Simulation summary

the reaction Mo(C6H6)2* → Mo(cyclo[CCHCHCHCHCH])(C6H6)* + H* on Mo(110) precovered with 4.6 H per nm² (1.75 nm² cell) was studied in r2SCAN+rVV10//rev-vdW-DF2 (remark: the same calculation in rev-vdW-DF2 missed its lab check on clean surfaces' barriers), where its intrinsic activation energy of the surface step, from the adsorbed reactant equals 0.78 eV and its TS energy shift, covered minus clean surface, gas-referenced equals 0.12 eV.